First-principles data

According to DFT-r2SCAN, triclinic (As$_{2}$H$_{4}$)(H$_{2}$S)$_{6}$(As$_{4}$S$_{4}$)$_{4}$ (P1) has an electronic dielectric permittivity ε$_{el}$ (r2SCAN meta-GGA) of 4.80.

At the DFT-r2SCAN level, monoclinic SiSeS (P2$_{1}$/c) shows an electronic dielectric permittivity ε$_{el}$ (r2SCAN meta-GGA) of 5.02.

At the DFT-r2SCAN level, hexagonal CsYO$_{2}$ (P6$_{3}$/mmc) shows an electronic dielectric permittivity ε$_{el}$ (r2SCAN meta-GGA) of 3.83.

According to DFT-r2SCAN, Zn2GeSiAs4 (I-4) has an electronic dielectric permittivity ε$_{el}$ (r2SCAN meta-GGA) of 12.11.

According to DFT-r2SCAN, rhombohedral ordered PbHf$_{0.8}$Zr$_{0.2}$O$_{3}$ (R3m) has an electronic dielectric permittivity ε$_{el}$ (r2SCAN meta-GGA) of 5.33.

At the DFT-r2SCAN level, monoclinic Cs$_{2}$MgP$_{2}$S$_{6}$ (P2$_{1}$/c) shows an electronic dielectric permittivity ε$_{el}$ (r2SCAN meta-GGA) of 3.83.

According to DFT-r2SCAN, triclinic Hg$_{6}$Cd$_{11}$SnSe$_{6}$S$_{12}$ (P1) has an electronic dielectric permittivity ε$_{el}$ (r2SCAN meta-GGA) of 6.98.

At the DFT-r2SCAN level, orthorhombic ordered W$_{0.5}$Mo$_{0.5}$O$_{3}$ (Pmn2$_{1}$) shows an electronic dielectric permittivity ε$_{el}$ (r2SCAN meta-GGA) of 5.08.

According to DFT-r2SCAN, orthorhombic Al$_{2}$TeO$_{6}$ (Pnma) has an electronic dielectric permittivity ε$_{el}$ (r2SCAN meta-GGA) of 3.55.

At the DFT-r2SCAN level, trigonal yttrium oxyselenide (P$\bar{3}$m1) shows an electronic dielectric permittivity ε$_{el}$ (r2SCAN meta-GGA) of 5.07.

According to DFT-r2SCAN, AlC32Si30V (P-43m, no. 215) has an electronic dielectric permittivity ε$_{el}$ (r2SCAN meta-GGA) of 7.21.

At the DFT-r2SCAN level, orthorhombic sodium niobate (P2$_{1}$2$_{1}$2$_{1}$) shows an electronic dielectric permittivity ε$_{el}$ (r2SCAN meta-GGA) of 5.13.

According to DFT-r2SCAN, rhombohedral SnF$_{3}$ (R$\bar{3}$) has an electronic dielectric permittivity ε$_{el}$ (r2SCAN meta-GGA) of 2.62.

According to DFT-r2SCAN, monoclinic Cs$_{2}$Cd$_{2}$O$_{3}$ (P2$_{1}$/m) has an electronic dielectric permittivity ε$_{el}$ (r2SCAN meta-GGA) of 4.00.

According to DFT-r2SCAN, hexagonal RaHfS$_{3}$ (P6$_{3}$/mmc) has an electronic dielectric permittivity ε$_{el}$ (r2SCAN meta-GGA) of 7.32.

At the DFT-r2SCAN level, rhombohedral ScAsO$_{3}$ (R$\bar{3}$) shows an electronic dielectric permittivity ε$_{el}$ (r2SCAN meta-GGA) of 3.67.

According to DFT-r2SCAN, Ba3PbSe4 (Pm-3m) has an electronic dielectric permittivity ε$_{el}$ (r2SCAN meta-GGA) of 7.14.